compound, symmetry, theory, result
AlCrMoO6, P42nm, r2SCAN+U, rms atomic displacement of aluminum per Cartesian direction at 0 K 0.044 Å; rms atomic displacement of chromium per Cartesian direction at 0 K 0.036 Å; rms atomic displacement of molybdenum per Cartesian direction at 0 K 0.030 Å; rms atomic displacement of oxygen per Cartesian direction at 0 K 0.051 Å
Ti2V4O9, P-3c1, r2SCAN+U, rms atomic displacement of titanium per Cartesian direction at 0 K 0.038 Å; rms atomic displacement of vanadium per Cartesian direction at 0 K 0.037 Å; rms atomic displacement of oxygen per Cartesian direction at 0 K 0.052 Å
MnGaAlSe4, I-4, r2SCAN+rVV10, rms atomic displacement of manganese per Cartesian direction at 0 K 0.051 Å; rms atomic displacement of gallium per Cartesian direction at 0 K 0.045 Å; rms atomic displacement of aluminum per Cartesian direction at 0 K 0.052 Å; rms atomic displacement of selenium per Cartesian direction at 0 K 0.045 Å
MgHgTe2, R3m, r2SCAN+rVV10, rms atomic displacement of magnesium per Cartesian direction at 0 K 0.065 Å; rms atomic displacement of mercury per Cartesian direction at 0 K 0.049 Å; rms atomic displacement of tellurium per Cartesian direction at 0 K 0.044 Å
fergusonite gadolinium orthotantalate, C2/c, r²SCAN, rms atomic displacement of gadolinium per Cartesian direction at 0 K 0.030 Å; rms atomic displacement of tantalum per Cartesian direction at 0 K 0.027 Å; rms atomic displacement of oxygen per Cartesian direction at 0 K 0.055 Å
SrMnSbO6, P312, r2SCAN+U, rms atomic displacement of strontium per Cartesian direction at 0 K 0.044 Å; rms atomic displacement of manganese per Cartesian direction at 0 K 0.041 Å; rms atomic displacement of antimony per Cartesian direction at 0 K 0.035 Å; rms atomic displacement of oxygen per Cartesian direction at 0 K 0.059 Å
Ru2TiGe, Fm-3m, r²SCAN, rms atomic displacement of ruthenium per Cartesian direction at 0 K 0.031 Å; rms atomic displacement of titanium per Cartesian direction at 0 K 0.038 Å; rms atomic displacement of germanium per Cartesian direction at 0 K 0.036 Å
dirubidium peroxide, Immm, r²SCAN, rms atomic displacement of rubidium per Cartesian direction at 0 K 0.050 Å; rms atomic displacement of oxygen per Cartesian direction at 0 K 0.072 Å
GaAlF6, R-3, r²SCAN, rms atomic displacement of gallium per Cartesian direction at 0 K 0.036 Å; rms atomic displacement of aluminum per Cartesian direction at 0 K 0.043 Å; rms atomic displacement of fluorine per Cartesian direction at 0 K 0.058 Å
Mn2Ga5, P4/mbm, r²SCAN, rms atomic displacement of manganese per Cartesian direction at 0 K 0.042 Å; rms atomic displacement of gallium per Cartesian direction at 0 K 0.043 Å
Mn3ZnC, Pm-3m, r²SCAN, rms atomic displacement of manganese per Cartesian direction at 0 K 0.043 Å; rms atomic displacement of zinc per Cartesian direction at 0 K 0.044 Å; rms atomic displacement of carbon per Cartesian direction at 0 K 0.051 Å
BaSiP2, C2/c, r2SCAN+rVV10, rms atomic displacement of barium per Cartesian direction at 0 K 0.043 Å; rms atomic displacement of silicon per Cartesian direction at 0 K 0.048 Å; rms atomic displacement of phosphorus per Cartesian direction at 0 K 0.053 Å
PrBi2O4I, P4/mmm, r²SCAN, rms atomic displacement of praseodymium per Cartesian direction at 0 K 0.033 Å; rms atomic displacement of bismuth per Cartesian direction at 0 K 0.031 Å; rms atomic displacement of oxygen per Cartesian direction at 0 K 0.057 Å; rms atomic displacement of iodine per Cartesian direction at 0 K 0.045 Å
cubic Laves phase lanthanum dialuminide, -, r²SCAN, rms atomic displacement of lanthanum per Cartesian direction at 0 K 0.037 Å; rms atomic displacement of aluminum per Cartesian direction at 0 K 0.056 Å
tetrabromophosphonium tribromide, Pnma, r2SCAN+rVV10, rms atomic displacement of phosphorus per Cartesian direction at 0 K 0.054 Å; rms atomic displacement of bromine per Cartesian direction at 0 K 0.060 Å
La(CN2)F, Cmcm, r²SCAN, rms atomic displacement of lanthanum per Cartesian direction at 0 K 0.034 Å; rms atomic displacement of carbon per Cartesian direction at 0 K 0.056 Å; rms atomic displacement of nitrogen per Cartesian direction at 0 K 0.061 Å; rms atomic displacement of fluorine per Cartesian direction at 0 K 0.067 Å
ZnFeGaO4, Imma, r2SCAN+U, rms atomic displacement of zinc per Cartesian direction at 0 K 0.040 Å; rms atomic displacement of iron per Cartesian direction at 0 K 0.039 Å; rms atomic displacement of gallium per Cartesian direction at 0 K 0.036 Å; rms atomic displacement of oxygen per Cartesian direction at 0 K 0.051 Å
MgUB2O7, Pbcm, r²SCAN, rms atomic displacement of magnesium per Cartesian direction at 0 K 0.050 Å; rms atomic displacement of uranium per Cartesian direction at 0 K 0.028 Å; rms atomic displacement of boron per Cartesian direction at 0 K 0.055 Å; rms atomic displacement of oxygen per Cartesian direction at 0 K 0.063 Å
NdMgSi2, I41/amd, r²SCAN, rms atomic displacement of neodymium per Cartesian direction at 0 K 0.035 Å; rms atomic displacement of magnesium per Cartesian direction at 0 K 0.059 Å; rms atomic displacement of silicon per Cartesian direction at 0 K 0.051 Å
TlPdF3, Pm-3m, r²SCAN, rms atomic displacement of thallium per Cartesian direction at 0 K 0.048 Å; rms atomic displacement of palladium per Cartesian direction at 0 K 0.035 Å; rms atomic displacement of fluorine per Cartesian direction at 0 K 0.079 Å
double perovskite CaMnTi2O6, P42mc, r2SCAN+U, rms atomic displacement of calcium per Cartesian direction at 0 K 0.049 Å; rms atomic displacement of manganese per Cartesian direction at 0 K 0.046 Å; rms atomic displacement of titanium per Cartesian direction at 0 K 0.039 Å; rms atomic displacement of oxygen per Cartesian direction at 0 K 0.055 Å
ν-dysprosium orthoborate, -, r²SCAN, rms atomic displacement of dysprosium per Cartesian direction at 0 K 0.030 Å; rms atomic displacement of boron per Cartesian direction at 0 K 0.051 Å; rms atomic displacement of oxygen per Cartesian direction at 0 K 0.057 Å
Ba2AgSb, Fm-3m, r2SCAN+rVV10, rms atomic displacement of barium per Cartesian direction at 0 K 0.044 Å; rms atomic displacement of silver per Cartesian direction at 0 K 0.057 Å; rms atomic displacement of antimony per Cartesian direction at 0 K 0.043 Å
LaMnOTe2, C2/m, r²SCAN, rms atomic displacement of lanthanum per Cartesian direction at 0 K 0.037 Å; rms atomic displacement of manganese per Cartesian direction at 0 K 0.048 Å; rms atomic displacement of oxygen per Cartesian direction at 0 K 0.061 Å; rms atomic displacement of tellurium per Cartesian direction at 0 K 0.040 Å
Ga2VMoO6, C2/c, r2SCAN+U, rms atomic displacement of gallium per Cartesian direction at 0 K 0.037 Å; rms atomic displacement of vanadium per Cartesian direction at 0 K 0.038 Å; rms atomic displacement of molybdenum per Cartesian direction at 0 K 0.033 Å; rms atomic displacement of oxygen per Cartesian direction at 0 K 0.055 Å
lanthanum metaborate, C2/c, r²SCAN, rms atomic displacement of lanthanum per Cartesian direction at 0 K 0.032 Å; rms atomic displacement of boron per Cartesian direction at 0 K 0.051 Å; rms atomic displacement of oxygen per Cartesian direction at 0 K 0.057 Å
AgCuInGaTe4, I-4, r2SCAN+rVV10, rms atomic displacement of silver per Cartesian direction at 0 K 0.051 Å; rms atomic displacement of copper per Cartesian direction at 0 K 0.054 Å; rms atomic displacement of indium per Cartesian direction at 0 K 0.043 Å; rms atomic displacement of gallium per Cartesian direction at 0 K 0.046 Å; rms atomic displacement of tellurium per Cartesian direction at 0 K 0.041 Å
K3Ta3Si2O13, P-62m, r²SCAN, rms atomic displacement of potassium per Cartesian direction at 0 K 0.061 Å; rms atomic displacement of tantalum per Cartesian direction at 0 K 0.028 Å; rms atomic displacement of silicon per Cartesian direction at 0 K 0.039 Å; rms atomic displacement of oxygen per Cartesian direction at 0 K 0.059 Å
orthorhombic iron diselenide, -, r²SCAN, rms atomic displacement of iron per Cartesian direction at 0 K 0.036 Å; rms atomic displacement of selenium per Cartesian direction at 0 K 0.035 Å
CaFe2O4-type monocalcium gallate, -, r²SCAN, rms atomic displacement of calcium per Cartesian direction at 0 K 0.043 Å; rms atomic displacement of gallium per Cartesian direction at 0 K 0.035 Å; rms atomic displacement of oxygen per Cartesian direction at 0 K 0.051 Å
KBOC, R3m, r²SCAN, rms atomic displacement of potassium per Cartesian direction at 0 K 0.062 Å; rms atomic displacement of boron per Cartesian direction at 0 K 0.052 Å; rms atomic displacement of oxygen per Cartesian direction at 0 K 0.057 Å; rms atomic displacement of chlorine per Cartesian direction at 0 K 0.072 Å
Y2Te2S, Ibam, r2SCAN+rVV10, rms atomic displacement of yttrium per Cartesian direction at 0 K 0.043 Å; rms atomic displacement of tellurium per Cartesian direction at 0 K 0.040 Å; rms atomic displacement of sulfur per Cartesian direction at 0 K 0.055 Å